First-principles data

DFT (PBE) run on NbTaSi2 (space group P4/mmm) finished: θD from elastic constants = 366.9 K
DFT (PBEsol) run on HfTiO4 (space group C2/m), -2.4% biaxial strain in the (001) plane finished: mean biaxial stress (tension positive) = -6.192 GPa
DFT (PBEsol) run on cubic CoCuRh4O8 (space group F-43m, No. 216), -1.5% uniaxial strain along [001] (remark: doubtful) finished: density of electronic states g(E) within roughly 0.4 eV on either side of the Fermi level = 0.435 states/eV per atom, spin polarisation of the electronic states near the Fermi level = -26.83 %
MACE-MPA-0 (machine-learned potential) run on trigonal lithium aluminum disulfide (space group P3m1, No. 156) (remark: without LO-TO splitting) finished: highest Γ-point phonon frequency = 560 1/cm
SCAN run on orthorhombic ordered WTiSi1.5Ge0.5 (space group Pmm2, No. 25) (remark: doubtful: it includes the strain energy of another functional's geometry) finished: formation enthalpy = -0.2 eV per atom
MACE-MPA-0 (machine-learned potential) run on rhombohedral ordered PbHf0.5Ti0.5O3 (space group R3m, No. 160) finished: lowest zone-centre optic mode frequency (negative when imaginary) = -30.85 1/cm
DFT (PBE) run on cubic Zr3Ag (space group Pm-3m, No. 221), -1.5% biaxial strain in the (001) plane finished: density of electronic states g(E) within roughly 0.2 eV on either side of the Fermi level = 1.287 states/eV per atom, mean Fermi velocity ⟨vF⟩ = 2.906 10⁵ m/s
LAK run on hexagonal DyFeCo4 (space group P-6m2, No. 187) finished: spin polarisation of the electronic states near the Fermi level = -80.44 %, largest atomic spin magnetic moment = 4.287 μ_B
PET-OMAD-S (machine-learned potential) run on Au3AgSn4 (space group R3) finished: bulk elastic modulus = 81 GPa
GW (G0W0 from PBE) run on tetragonal ordered In0.25Ga0.75P (space group P-4m2, No. 115) finished: calculated bandgap = 2.0 eV
PET-MAD-S 1.6 (machine-learned potential) run on orthorhombic CuSn2 (space group Cmmm, No. 65) finished: atomic volume = 22 Å³/atom
PET-OMAD-S (machine-learned potential) run on rhombohedral Zn5In (space group R32, No. 155) finished: isotropic shear modulus μ (Hill approximation) = 22.49 GPa, aggregate Young's modulus Y (VRH) = 60.59 GPa, elastic modulus C11 = 117.6 GPa, elastic modulus C12 = 73.04 GPa, elastic modulus C13 = 47.17 GPa, elastic modulus C33 = 67.02 GPa